Calculated properties

When P at the Mo/TiN coincidence phase boundary, (110) plane of Mo against the N-terminated (111) plane of TiN (substitutional at the most loosely packed Mo site, 0.98 nm² per solute, 14:13 supercell matching, rotation 0.8°, in-plane strain in TiN of 0.2% and -2.7%) is calculated with DFT (r2SCAN) (remark: not checked against measurements; an idealized interface, with no sites tried inside the TiN), the E_seg relative to a substitutional site in bulk Mo (negative if bound) is -0.42 eV.